- the gas-phase reaction AlCl2(OH) → AlCl(OH) + Cl: a collision-limit estimate on r2SCAN-D4//PBE0-D3(BJ) (remark: not checked against measurements) log10 of the upper limit to the high-pressure-limit rate constant (s⁻¹) at 200 °C -36.1, log10 of the upper limit to the high-pressure-limit rate constant (s⁻¹) at 300 °C -26.9, log10 of the upper limit to the high-pressure-limit rate constant (s⁻¹) at 400 °C -20.5
- gaseous HfF4(PMe3)⁻, doublet, anion of: tetrafluoro(trimethylphosphine)hafnium: ωB97X-D3(BJ) (remark: the ion is at best metastable) PMe3 Hirshfeld spin population 0.29
- amorphous Al₂O₃ surface with an F coverage of 7.2 nm⁻², reaction Al(OCH3)2* + F* + CH3OH(g) → Al(OCH3)3* + HF(g) at a top Al atom (originally bonded to 2 O and 2 F), periodic surface cell, 1.11 nm² in area: RPBE//r2SCAN+rVV10 (remark: not checked against measurements; a state may be metastable; one patch of a glass that a learned potential made; the surface is metastable, as it has a lower form) reaction energy ΔE for taking up the ligand 1.16 eV
- Hf₀.₅Zr₀.₅O₂ (polar orthorhombic Pca2₁) doped with Mn on 6.25% of the cation sublattice and charge-balanced by vacancies on 3.12% of O sites, stress-free, one Hf₁₅Zr₁₅Mn₂O₆₂ SQS, monodomain, 1 = long axis, 3 = polarization direction with fluorite as the nonpolar reference: PBEsol (remark: not checked against measurements) piezo coefficient d33 -1.6 pm/V, piezo coefficient d31 -2.1 pm/V, piezo coefficient d32 -2.8 pm/V, piezo coefficient d15 -2.4 pm/V, piezo coefficient d24 8.6 pm/V, effective piezoelectric coefficient d33,f of a clamped film along c -3.22 pm/V